First-principles data

CuScO2 doped to 10^18 cm⁻³ with calcium, grown at 600 °C in 10^−1 bar of hydrogen with anion and copper shares of 0 and 1 respectively, and subsequently annealed at 400 °C was studied in VASP (PBEsol with hybrid band edges) (remark: hydrogen from H2 or its compound with the anion, whichever gives it the lower chemical potential; in holes, at the solubility limit), where its log₁₀ of the upper limit on doping in cm⁻³ equals 17.42.
Within VASP (PBEsol), WS2 with 20% MoS2, doped with 10^20.7 cm⁻³ Ta, grown at 1100 °C with anion share 0.75 and 10^0 bar of hydrogen (remark: hydrogen from H2 or its compound with the anion, whichever gives it the lower chemical potential; in holes, at the solubility limit) is found to have a log₁₀ of the upper limit on doping in cm⁻³ of 20.99.